{"formula": "ferroelectric orthorhombic HfO₂", "case": "substitutional Ti on the Hf site", "xc": "HSE06", "distance from the Ti atom to its nearest neighbour, O (charge -2) [Å]": 2.14, "displacement of the Ti atom from the lattice site (charge -2) [Å]": 0.06}